Task: estimate the GGA-PBEsol result for Cu substituting for Fe in Zr2Fe (space group I4/mcm) (1 in 8).
Answer: density of states within about 0.4 eV of the Fermi energy 1.095 states/eV per atom

Task: estimate the GGA-PBE result for a germanium dopant on a phosphorus site in ordered AlP$_{0.5}$As$_{0.5}$ (space group P3m1) (under +1.2% of biaxial strain in the (0001) plane, 1 in 9).
Answer: a 4.011 Å, length of lattice vector c 6.520 Å, mean dopant–neighbour distance over the 4 closest atoms 2.477 Å and ΔV$_{atom}$/V$_{atom}$ 0.525 %

Task: estimate the GGA-PBEsol result for HfSiSe(100) surface (space group P4/nmm) (8.9 Å film).
Answer: calculated bandgap 0.00 eV

Task: estimate the PET-OMat-S (machine-learned potential) result for Pb$_{3}$Sn$_{2}$Se$_{3}$S$_{2}$ (space group Cm).
Answer: isotropic aggregate V$_{S}$ 1.517 km s⁻¹ and θ$_{D}$ from the mean sound velocity 165.8 K

Task: estimate the r²SCAN result for Hf$_{2}$TiVO$_{8}$ (space group C222) (remark: doubtful: it includes the strain energy of another functional's geometry).
Answer: formation energy per atom -3.37 eV per atom

Task: estimate the GGA-PBEsol result for Rb$_{2}$AgInBrCl$_{5}$ (space group I4mm).
Answer: formation energy per atom -1.37 eV per atom

Task: estimate the PET-OMAD-S+D3(BJ) (machine-learned potential) result for W$_{2}$Mo$_{2}$Se$_{6}$TeS (space group P3m1) (remark: doubtful: the cell and its end members may not have kept one structure).
Answer: mixing energy relative to WMoSe$_{3}$Te and WMoSe$_{3}$S in the P3m1 structure 4.319 meV atom⁻¹

Q: What does LDA give for a (11$\bar{2}$0) surface slab of CaPbTe$_{2}$ (about 9 Å thick ({110} on the underlying cubic axes), with Se for the outermost Te)?
A: The ionization potential (IP) is 4.71 eV.